Calculated properties

## Rh2ZnSn in P4/mmm
r2SCAN meta-GGA results
zz component of the Sn electric-field-gradient tensor in its principal axis system: 0.47 ×10²¹ V/m²
ηQ(Sn): 0.00

## Mg2NiO3 in C2/m
r2SCAN+U results
zz component of the Ni electric-field-gradient tensor in its principal axis system: 0.066 ×10²¹ V/m²
ηQ(Ni): 0.47
magnitude of e²qQ/h at the Ni site: 0.260 MHz
frequency of the uppermost Ni NQR line: 0.135 MHz